ScHfTi4 (space group P-6) was studied in RPA@r²SCAN (remark: doubtful: the cell and its end members may not have kept one structure), where its alloy formation enthalpy from the P-62m parent compounds ScTi5 and ScHf5 equals 17.05 meV per atom.